DFT results

Calculations on intermetallic RhPt8 (space group I4/mmm) with PBEsol yield a mean atomic volume of 14.9 Å³ per atom.